Within r2SCAN, Ag<sub>4</sub>La<sub>5</sub>Pt in P4/mmm, No. 123 is found to have a mean atomic volume of 27.1 A^3/atom.